When AuI2Cl [C2/m] is calculated with r2SCAN+rVV10, the magnetization M is 0.00 Bohr magnetons per atom. We ran r2SCAN+rVV10 on PtRb₂Se₂ [Immm] and found that its static k value is 8.2. When NbI₂Cl₃ [P1̄] is calculated with HSE06, the calculated direct band gap is 2.04 eV. When Nb2CP [P63/mmc] is calculated with r2SCAN, the heat of formation is -0.89 eV/atom.